Calculated properties

HfTa6Mo2 in C2/m, no. 12, (001)-oriented surface, 9.4 Å film | r2SCAN meta-GGA | calculated band gap 0.0 eV
Cu5P2 in Ibam, no. 72, (010)-oriented surface, 11.1 Å film | HSE06 hybrid DFT (remark: doubtful: it includes the strain energy of another functional's geometry) | surface formation energy 0.9 J/m²
HfTaS2Se2 in C2/m, no. 12 | rVV10 | near-Fermi-level density of states (DOS, window half-width ≈ 0.4 eV) 0.397 states/eV per atom
HgZn2SSe2 in I-4m2, no. 119, (100)-oriented surface, 4.0 Å film | HSE06 hybrid DFT | calculated band gap 2.5 eV
Mg6Ag5Sn in C2/m, no. 12, neutral missing silver atom (VAg) (site 3 of 3), 24-atom cell | r2SCAN+rVV10 | near-Fermi-level density of states (DOS, window half-width ≈ 0.4 eV) 0.281 states/eV per atom
RaCrS2, (001) surface slab, about 9 Å thick (on the ordered crystal's own axes), with Se for the outermost S | DFT (PBEsol) | near-Fermi-level density of states (DOS, window half-width ≈ 0.2 eV) 0.146 states/eV per atom | DOS spin polarization near EF 70.95 % | maximum atom-resolved spin moment 3.321 μB
AuAgS4 in P2/c, no. 13, neutral silver-on-gold antisite (AgAu), 24-atom cell | r2SCAN-L | calculated maximum bandgap in the neighbourhood of the Fermi energy 0.325 eV | calculated electronic gap between occupied and empty levels 0.055 eV
zircon-type ScVO4 in I41/amd, Re substituting for V, 1 in 8 | r2SCAN meta-GGA | total spin magnetic moment of the cell 2 μB
Lu2Sc2Cu4O4Se3S in I4mm, no. 107 | r2SCAN meta-GGA | ΔEf -2.1 eV per atom
MgCuP in P63mc, (11-20) surface, 9.9 Å film | vdW-DF2 (remark: doubtful: it includes the strain energy of another functional's geometry) | surface formation energy 0.4 J/m²
HfTiGe in I4/mmm, no. 139, (001)-oriented surface, 22.1 Å film | DFT-LDA | work function 3.6 eV
M'-type gadolinium tantalate | PBE0-1/3 | calculated maximum bandgap in the neighbourhood of the Fermi energy 7.330 eV | calculated electronic gap between occupied and empty levels 7.330 eV | maximum atom-resolved spin moment 6.949 μB
Hf3N in P6322, no. 182, (11-20)-oriented surface, 8.3 Å film | r2SCAN meta-GGA | surface formation energy 2.8 J/m²
Sc2Ni12P7 in P-6 | r2SCAN meta-GGA | near-Fermi-level density of states (DOS, window half-width ≈ 0.4 eV) 0.509 states/eV per atom
La3SnO3 in P-1, S substituting for O (site 3 of 3), 1 in 12 | optB88-vdW (remark: doubtful: it includes the strain energy of another functional's geometry) | substitutional energy 2.6 eV
NbIrCo4 in F-43m, no. 216, neutral interstitial nitrogen atom (N_i), 24-atom cell, from the pure elements | PET-OMat-S (machine-learned potential) | defect formation enthalpy ΔHf 1.1 eV